Calculated properties

[MACE-MPA-0 (machine-learned potential)] tetragonal PdAgSn4 (P4/mmm, #123): lowest optical phonon at the zone centre (negative if imaginary) = 49.89 cm⁻¹
[HISS] orthorhombic AgAu2PSe4 (I222, #23), under an applied pressure of 1.5 GPa: lowest optical phonon at the zone centre (negative if imaginary) = -35.23 cm⁻¹
[PBEsol] trigonal MgZn2SeTe2 (P3m1, #156): lowest optical phonon at the zone centre (negative if imaginary) = 37.50 cm⁻¹, mean lattice thermal conductivity at 300 K = 5.857 W/(m K), lattice thermal conductivity across the c axis at 300 K = 6.119 W/(m K), lattice thermal conductivity along the c axis at 300 K = 5.335 W/(m K), mean lattice thermal conductivity at 300 K with a single isotope of each element = 6.038 W/(m K)
[r²SCAN] tetragonal SrZn2GaSi (I4mm, #107): lowest optical phonon at the zone centre (negative if imaginary) = 83.10 cm⁻¹